DFT results

trigonal Ti2CoNi2Si4 in P3m1, neutral nickel on the cobalt site, 36-atom simulation cell, with respect to the elemental phases / r²SCAN / formation energy E_f: -0.33 eV
cubic NaRaIrH6 in F-43m, (110) slab, 11.2 Å thick film / HISS+SOC / theoretical Eg: 4.31 eV